| compound | case | theory | remark | bond length of the newly formed F–Hf bond in the product state [angstrom] | bond length of the newly formed B–O bond in the product state [angstrom] |
|---|---|---|---|---|---|
| bare a-HfO₂ | ligand transfer O* + BF3 → O-BF2* + F*, which hands F to a top Hf atom (originally bonded to 5 O), 1.19 nm² slab cell | r2SCAN+rVV10 | one patch of a glass that a learned potential made | 1.91 | 1.35 |